Simulation summary

| Formula | System | Method | Remark | Result |
|---|---|---|---|---|
| AlP (F-43m) with a substitutional sulfur concentration of 1.5×10²¹ cm⁻³ (6.25% of the phosphorus sublattice) | neutral dopants in a periodic supercell, undoped r2SCAN lattice parameters, without SOC | LAK on r2SCAN geometries | not checked against measurements | relative band velocity at E_F (doped/undoped, with the dopant-array band-folding correction) 1.01; unfolded spectral weight at the Fermi level 95 %; S-derived fraction of the band at the Fermi level E_F 4.1 %; host band weight on the substitution site before doping (at the Fermi surface) 2.6 % |
| diamond (Fd-3m) with B on 0.781% of the C sites (1.4×10²¹ cm⁻³) | periodic array of neutral dopants, at the undoped r2SCAN lattice, no spin-orbit coupling | HSE06 on r2SCAN geometries | not checked against measurements | relative band velocity at E_F (doped/undoped, with the dopant-array band-folding correction) 0.98; unfolded spectral weight at the Fermi level 90 %; B-derived fraction of the band at the Fermi level E_F 3.9 %; host band weight on the substitution site before doping (at the Fermi surface) 0.8 % |
| hexagonal wurtzite CdSe (P6₃mc) containing 2.4×10²⁰ I per cm³ on Se sites, 1.39% of them | periodically repeated neutral impurity, at the pure host's r2SCAN+rVV10 lattice constants, SOC not included | LAK on r2SCAN geometries | not checked against measurements | relative band velocity at E_F (doped/undoped, with the dopant-array band-folding correction) 0.99; unfolded spectral weight at the Fermi level 99 %; I-derived fraction of the band at the Fermi level E_F 0.6 %; host band weight on the substitution site before doping (at the Fermi surface) 0.7 % |
| cubic SrTiO3 (Pm-3m) doped with W on 3.7% of the Ti sites (6.2×10²⁰ cm⁻³) | neutral dopants in a periodic supercell, undoped r2SCAN lattice parameters, without SOC | TASK on r2SCAN geometries | not checked against measurements; the mass is rough, as the band is strongly mixed | relative band velocity at E_F (doped/undoped, with the dopant-array band-folding correction) 1.01 |
| SnO2:I (P42/mnm, 3.12% of the O sublattice, [I] = 1.7×10²¹ cm⁻³) | neutral dopants repeated periodically, r2SCAN lattice constants of the undoped host, site symmetry m (C_s), SOC neglected | r2SCAN | not checked against measurements; the host is distorted throughout the cell; another form is close in energy, and other methods may prefer it | relative band velocity at E_F (doped/undoped, with the dopant-array band-folding correction) 0.93; unfolded spectral weight at the Fermi level 88 %; I-derived fraction of the band at the Fermi level E_F 3.3 %; host band weight on the substitution site before doping (at the Fermi surface) 1.5 % |
| SnO2:Mn (P42/mnm, 4.17% of the Sn sublattice, [Mn] = 1.1×10²¹ cm⁻³) | neutral dopants in a periodic supercell, undoped r2SCAN lattice parameters, without SOC | LAK on r2SCAN geometries | not checked against measurements | CB velocity ratio (doped/undoped, corrected for zone folding, at the E_F expected for 1 e⁻ per dopant) 0.91; Bloch character of the unfolded conduction band at the filling level for one electron per dopant atom 90 %; manganese admixture in the conduction band at the level reached if each dopant gave one electron 3.7 %; CB weight on replaced host atom (undoped, at E_F for n = N_dopant) 2.3 % |
| MoTe2 (2H polytype, P63/mmc) containing 2.6×10²⁰ Sb atoms per cm³ on 1% of its Te lattice sites | bulk layered structure, periodically repeated neutral impurities, r2SCAN+rVV10 lattice of the pure host, spin-orbit coupling not included | r2SCAN on r2SCAN+rVV10 geometries | not checked against measurements; the mass is rough, as the band is strongly mixed | relative band velocity at E_F (doped/undoped, with the dopant-array band-folding correction) 0.97 |
| ZnSe (F-43m) with I on 1.56% of the Se sites (3.4×10²⁰ cm⁻³) | periodic array of neutral dopants, at the undoped r2SCAN lattice, no spin-orbit coupling | LAK on r2SCAN geometries | not checked against measurements | relative band velocity at E_F (doped/undoped, with the dopant-array band-folding correction) 0.99; unfolded spectral weight at the Fermi level 99 %; I-derived fraction of the band at the Fermi level E_F 0.7 %; host band weight on the substitution site before doping (at the Fermi surface) 0.9 % |
| BP (F-43m) with C on 3.12% of the P sites (1.3×10²¹ cm⁻³) | periodic array of neutral dopants, at the undoped r2SCAN lattice, no spin-orbit coupling | r2SCAN | not checked against measurements | relative band velocity at E_F (doped/undoped, with the dopant-array band-folding correction) 0.99; unfolded spectral weight at the Fermi level 98 %; C-derived fraction of the band at the Fermi level E_F 2.4 %; host band weight on the substitution site before doping (at the Fermi surface) 1.8 % |
| GaAs (F-43m) with Sb on 1.56% of the As sites (3.4×10²⁰ cm⁻³) | periodic array of neutral dopants, at the undoped r2SCAN lattice, no spin-orbit coupling | LAK on r2SCAN geometries | not checked against measurements | CB velocity ratio (doped/undoped, corrected for zone folding, at the E_F expected for 1 e⁻ per dopant) 1; Bloch character of the unfolded conduction band at the filling level for one electron per dopant atom 99 %; antimony admixture in the conduction band at the level reached if each dopant gave one electron 0.4 %; CB weight on replaced host atom (undoped, at E_F for n = N_dopant) 0.6 % |
| heavily Zr-doped α-Ga2O3 (R-3c), [Zr] = 6.5×10²⁰ cm⁻³ (1.56% of Ga sites) | neutral dopants in a periodic supercell, undoped r2SCAN lattice parameters, without SOC | r2SCAN | not checked against measurements | relative band velocity at E_F (doped/undoped, with the dopant-array band-folding correction) 0.99; unfolded spectral weight at the Fermi level 98 %; Zr-derived fraction of the band at the Fermi level E_F 0.3 %; host band weight on the substitution site before doping (at the Fermi surface) 0.8 % |
| GaSb (F-43m) with a substitutional silicon concentration of 1.1×10²¹ cm⁻³ (6.25% of the gallium sublattice) | periodically repeated neutral impurity, at the pure host's r2SCAN+rVV10 lattice constants, SOC not included | TASK on r2SCAN geometries | not checked against measurements | relative band velocity at E_F (doped/undoped, with the dopant-array band-folding correction) 0.99; unfolded spectral weight at the Fermi level 88 %; Si-derived fraction of the band at the Fermi level E_F 6.2 %; host band weight on the substitution site before doping (at the Fermi surface) 2.9 % |
| WSe2 (2H polytype, P63/mmc) containing 3.2×10²⁰ Te atoms per cm³ on 1% of its Se lattice sites | bulk layered structure, periodically repeated neutral impurities, r2SCAN+rVV10 lattice of the pure host, spin-orbit coupling not included | TASK on r2SCAN+rVV10 geometries | not checked against measurements | CB velocity ratio (doped/undoped, corrected for zone folding, at the E_F expected for 1 e⁻ per dopant) 1.01; Bloch character of the unfolded conduction band at the filling level for one electron per dopant atom 99 %; tellurium admixture in the conduction band at the level reached if each dopant gave one electron 0.6 %; CB weight on replaced host atom (undoped, at E_F for n = N_dopant) 0.4 % |
| BAs (F-43m) with a substitutional beryllium concentration of 1.1×10²¹ cm⁻³ (3.12% of the boron sublattice) | neutral dopants in a periodic supercell, undoped r2SCAN lattice parameters, without SOC | r2SCAN | not checked against measurements | relative band velocity at E_F (doped/undoped, with the dopant-array band-folding correction) 0.98; unfolded spectral weight at the Fermi level 93 %; Be-derived fraction of the band at the Fermi level E_F 2.9 %; host band weight on the substitution site before doping (at the Fermi surface) 1.4 % |
| α-Ga2O3 (R-3c) with Sn/(Sn+Ga) = 6.25% (2.6×10²¹ cm⁻³) | neutral dopants in a periodic supercell, undoped r2SCAN lattice parameters, without SOC | LAK on r2SCAN geometries | not checked against measurements | relative band velocity at E_F (doped/undoped, with the dopant-array band-folding correction) 0.97; unfolded spectral weight at the Fermi level 84 %; Sn-derived fraction of the band at the Fermi level E_F 16 %; host band weight on the substitution site before doping (at the Fermi surface) 3.3 % |
| MgZnO2(Pmc21):Zr_Mg 6.25%, 1.3×10²¹ cm⁻³ | ordered alloy phase, periodic dopants in the neutral charge state, undoped r2SCAN lattice vectors, spin-orbit effects omitted | HSE06 on r2SCAN geometries | not checked against measurements | relative band velocity at E_F (doped/undoped, with the dopant-array band-folding correction) 1.03; unfolded spectral weight at the Fermi level 90 %; Zr-derived fraction of the band at the Fermi level E_F 2.5 %; host band weight on the substitution site before doping (at the Fermi surface) 0.6 % |
| Si3Ge in the P-4m2 structure with 1.56% substitution of Ge by Ga (1.9×10²⁰ cm⁻³) | ordered alloy phase, periodic dopants in the neutral charge state, undoped r2SCAN lattice vectors, spin-orbit effects omitted | LAK on r2SCAN geometries | not checked against measurements | relative band velocity at E_F (doped/undoped, with the dopant-array band-folding correction) 0.98; unfolded spectral weight at the Fermi level 81 %; Ga-derived fraction of the band at the Fermi level E_F 3.1 %; host band weight on the substitution site before doping (at the Fermi surface) 0.5 % |
| R3m InGaZnO4 with 11.1% of the Zn atoms replaced by Ge (1.4×10²¹ cm⁻³) | ordered uncharged dopants of point symmetry m, crystal with separate gallium and zinc layers, r2SCAN-optimized lattice of the undoped material, spin-orbit effects ignored | LAK on r2SCAN geometries | not checked against measurements | relative band velocity at E_F (doped/undoped, with the dopant-array band-folding correction) 1.04; unfolded spectral weight at the Fermi level 93 %; Ge-derived fraction of the band at the Fermi level E_F 2.8 %; host band weight on the substitution site before doping (at the Fermi surface) 1.2 % |
| GaP (F-43m) with Be replacing 1.56% of the Ga atoms (3.9×10²⁰ cm⁻³) | neutral dopants in a periodic supercell, undoped r2SCAN lattice parameters, without SOC | LAK on r2SCAN geometries | not checked against measurements | relative band velocity at E_F (doped/undoped, with the dopant-array band-folding correction) 0.99; unfolded spectral weight at the Fermi level 98 %; Be-derived fraction of the band at the Fermi level E_F 0.5 %; host band weight on the substitution site before doping (at the Fermi surface) 0.4 % |
| Zn2SnO4 (P4122) with Ti replacing 6.25% of the Zn atoms, i.e. 1.5×10²¹ Ti atoms per cm³ | neutral dopant in a periodic supercell, site coordinated by 6 O, undoped r2SCAN lattice parameters, site symmetry 2, without SOC | LAK on r2SCAN geometries | not checked against measurements | relative band velocity at E_F (doped/undoped, with the dopant-array band-folding correction) 0.95; unfolded spectral weight at the Fermi level 95 %; Ti-derived fraction of the band at the Fermi level E_F 3.4 %; host band weight on the substitution site before doping (at the Fermi surface) 1.1 % |
| InAlP2 in the P-4m2 structure with 6.25% substitution of Al by Mg (6.8×10²⁰ cm⁻³) | ordered alloy phase, periodic dopants in the neutral charge state, undoped r2SCAN lattice vectors, spin-orbit effects omitted | LAK on r2SCAN geometries | not checked against measurements | relative band velocity at E_F (doped/undoped, with the dopant-array band-folding correction) 0.97; unfolded spectral weight at the Fermi level 92 %; Mg-derived fraction of the band at the Fermi level E_F 0.5 %; host band weight on the substitution site before doping (at the Fermi surface) 0.4 % |
| Bi-substituted GaN (P63mc, N-site dopant fraction 2.78%, dopant concentration 1.2×10²¹ cm⁻³) | neutral dopants in a periodic supercell, undoped r2SCAN lattice parameters, without SOC | r2SCAN | not checked against measurements | CB velocity ratio (doped/undoped, corrected for zone folding, at the E_F expected for 1 e⁻ per dopant) 0.98; Bloch character of the unfolded conduction band at the filling level for one electron per dopant atom 87 %; bismuth admixture in the conduction band at the level reached if each dopant gave one electron 0.9 %; CB weight on replaced host atom (undoped, at E_F for n = N_dopant) 1.8 % |
| MoSe2 (2H polytype, P63/mmc) containing 3.2×10²⁰ Cl atoms per cm³ on 1% of its Se lattice sites | 3D bulk layered phase, charge-neutral ordered dopants, undoped r2SCAN+rVV10 cell, 3m dopant site, no spin-orbit | r2SCAN on r2SCAN+rVV10 geometries | not checked against measurements; another form is close in energy, and other methods may prefer it | relative band velocity at E_F (doped/undoped, with the dopant-array band-folding correction) 1.01; unfolded spectral weight at the Fermi level 81 %; Cl-derived fraction of the band at the Fermi level E_F 1.0 %; host band weight on the substitution site before doping (at the Fermi surface) 0.2 % |
| Si3Ge in the P-4m2 structure with 6.25% substitution of Ge by Mn (7.5×10²⁰ cm⁻³) | ordered alloy phase, periodic dopants in the neutral charge state, undoped r2SCAN lattice vectors, spin-orbit effects omitted | r2SCAN | not checked against measurements | CB velocity ratio (doped/undoped, corrected for zone folding, at the E_F expected for 1 e⁻ per dopant) 0.92; Bloch character of the unfolded conduction band at the filling level for one electron per dopant atom 81 %; manganese admixture in the conduction band at the level reached if each dopant gave one electron 18 %; CB weight on replaced host atom (undoped, at E_F for n = N_dopant) 1.7 % |